DFT results

In_Si at the a-Mo0.33Si0.67/Si contact (plane 2, site 1, 4 Si neighbours, sample 1) by HSE06 + spin-orbit coupling → impurity segregation energy from the bulk -0.915 eV, change in n-type Schottky barrier height 0.303 eV
Al in a void of the film (site 2, with 4 Ge and 2 Si as neighbours) at a contact of amorphous Ti0.50(Si,Ge)0.50 on Si0.5Ge0.5, sample 12 by r2SCAN (VASP, relaxed) → impurity segregation energy from the bulk -1.15 eV, change in n-type Schottky barrier height 0.014 eV, volume change on adding the dopant 21.5 Å^3
Sn_Si in layer 1 of the a-Ti0.50(Si,Ge)0.50/Si0.5Ge0.5 contact (wide sample 9, site 2, coordination: 1 Ti, 1 Ge, 3 Si) by PET-MAD (a learned potential, unrelaxed) → impurity segregation energy from the bulk -0.42 eV
S in a void of the film (site 3, with 1 Ti, 1 Ge and 5 Si as neighbours) at a contact of amorphous Ti0.62(Si,Ge)0.38 on Si0.5Ge0.5, sample 2 by PET-MAD (a learned potential, unrelaxed) → impurity segregation energy from the bulk 2.35 eV
atom of tin inserted among 2 Ti and 8 Si neighbours in a void of the amorphous Ti0.33Si0.67 contact film on Si (sample no. 1, site no. 1) by PET-MAD (a learned potential, unrelaxed) → impurity segregation energy from the bulk 3.60 eV
In substituting for Ge in plane 3 at the interface of amorphous Ti0.33(Si,Ge)0.67 on Si0.5Ge0.5 (site 4, with 1 Ti, 1 Ge and 3 Si neighbors, sample 4) by r2SCAN (VASP, relaxed) → impurity segregation energy from the bulk -0.563 eV, change in n-type Schottky barrier height 0.437 eV, volume change on adding the dopant 6.50 Å^3
indium replacing silicon at site 1 (surrounded by 1 Ti and 4 Si) in atomic plane 2 of sample 2 of an amorphous Ti0.50Si0.50 contact on silicon by r2SCAN (VASP, relaxed, spin orbit: False) → impurity segregation energy from the bulk -1.32 eV, change in n-type Schottky barrier height 0.147 eV, volume change on adding the dopant 8.42 Å^3
indium replacing silicon at site 4 (surrounded by 2 Hf and 4 Si) in atomic plane 2 of sample 3 of an amorphous Hf0.50Si0.50 contact on silicon by PET-MAD (a learned potential, unrelaxed) → impurity segregation energy from the bulk -0.908 eV
P for Ge in plane 2 (site 3, with 1 Ge and 3 Si as neighbours) at a contact of amorphous Ti0.33(Si,Ge)0.67 on Si0.5Ge0.5, sample 3 by r2SCAN (VASP, relaxed) → impurity segregation energy from the bulk -0.73 eV, change in n-type Schottky barrier height -0.584 eV, volume change on adding the dopant -4.93 Å^3
Se for Ge in plane 1 (site 7, with 3 Ti, 1 Ge and 2 Si as neighbours) at a contact of amorphous Ti0.50(Si,Ge)0.50 on Si0.5Ge0.5, wide sample 2 by PET-MAD (a learned potential, unrelaxed) → impurity segregation energy from the bulk -1.76 eV
Ga_Si in the film at the a-Ti0.50Si0.50/Si interface (sample 15, site 11, neighbors: 6 Ti, 3 Si) by PET-MAD (a learned potential, unrelaxed) → impurity segregation energy from the bulk 0.0554 eV
indium replacing silicon at site 2 (surrounded by 3 Co and 4 Si) in atomic plane 1 of sample 1 of an amorphous Co0.50Si0.50 contact on silicon by PET-MAD (a learned potential, unrelaxed) → impurity segregation energy from the bulk 0.386 eV
C for Si in the film (site 11, with 7 Ti and 2 Si as neighbours) at a contact of amorphous Ti0.50Si0.50 on Si, sample 7 by r2SCAN (VASP, relaxed) → impurity segregation energy from the bulk -0.526 eV, change in n-type Schottky barrier height 0.0475 eV, volume change on adding the dopant -1.06 Å^3
B_Si at the a-Ti0.50Si0.50/Si contact (plane 5, site 4, 4 Si neighbours, sample 1) by r2SCAN (VASP, relaxed) → impurity segregation energy from the bulk -0.468 eV, change in n-type Schottky barrier height 0.839 eV, volume change on adding the dopant -12.0 Å^3
P for Si in plane 3 (site 4, with 4 Si as neighbours) at a contact of amorphous Ti0.50Si0.50 on Si, sample 14 by r2SCAN (our DFT code, unrelaxed) → impurity segregation energy from the bulk -0.506 eV, change in n-type Schottky barrier height -0.245 eV
As for Si in the film (site 7, with 7 Ti, 2 Ge and 1 Si as neighbours) at a contact of amorphous Ti0.50(Si,Ge)0.50 on Si0.5Ge0.5, wide sample 3 by r2SCAN (VASP, relaxed) → impurity segregation energy from the bulk -1.08 eV, change in n-type Schottky barrier height -0.0107 eV, volume change on adding the dopant 5.44 Å^3
As for Si in the film (site 1, with 1 Ti and 3 Si as neighbours) at a contact of amorphous Ti0.50Si0.50 on Si, sample 4 by r2SCAN (VASP, relaxed) → impurity segregation energy from the bulk -0.736 eV, change in n-type Schottky barrier height -0.042 eV, volume change on adding the dopant 2.05 Å^3
Sb for Si in the film (site 13, with 4 Ti, 1 Ge and 2 Si as neighbours) at a contact of amorphous Ti0.33(Si,Ge)0.67 on Si0.5Ge0.5, sample 1 by r2SCAN (VASP, relaxed) → impurity segregation energy from the bulk -1.11 eV, change in n-type Schottky barrier height -0.0679 eV, volume change on adding the dopant 19.1 Å^3
Se_Si in the film at the a-Ti0.50Si0.50/Si interface (sample 11, site 1, neighbors: 6 Ti, 2 Si) by r2SCAN (VASP, relaxed) → impurity segregation energy from the bulk -1.62 eV, change in n-type Schottky barrier height 0.0314 eV, volume change on adding the dopant -2.28 Å^3
boron impurity replacing the silicon atom at site 4 (surrounded by 2 Ti and 3 Si) in atomic plane 2 of sample 13 of an amorphous Ti0.50(Si,Ge)0.50 contact to Si0.5Ge0.5 by PET-MAD (a learned potential, unrelaxed) → impurity segregation energy from the bulk 0.326 eV
Ga for Si in plane 3 (site 1, with 3 Ge and 1 Si as neighbours) at a contact of amorphous Ti0.50(Si,Ge)0.50 on Si0.5Ge0.5, sample 4 by r2SCAN (VASP, relaxed, force limit: 0.01) → impurity segregation energy from the bulk -0.57 eV, change in n-type Schottky barrier height 0.306 eV, volume change on adding the dopant -1.83 Å^3
substitutional sulfur dopant at the amorphous-Ti0.50Si0.50-on-Si contact (wide sample 1, atomic layer 1, Si site 7, neighbouring atoms: 4 Ti and 3 Si) by r2SCAN (VASP, unrelaxed) → impurity segregation energy from the bulk -1.08 eV, change in n-type Schottky barrier height -0.000773 eV
Sb for Si in plane 5 (site 4, with 4 Si as neighbours) at a contact of amorphous Zr0.50Si0.50 on Si, sample 2 by r2SCAN (VASP, relaxed, spin orbit: False) → impurity segregation energy from the bulk -0.439 eV, change in n-type Schottky barrier height -0.644 eV, volume change on adding the dopant -0.644 Å^3
B for Si in plane 4 (site 2, with 4 Si as neighbours) at a contact of amorphous Co0.50Si0.50 on Si, sample 1 by r2SCAN (VASP, relaxed) → impurity segregation energy from the bulk -0.158 eV, change in n-type Schottky barrier height 0.416 eV, volume change on adding the dopant -10.8 Å^3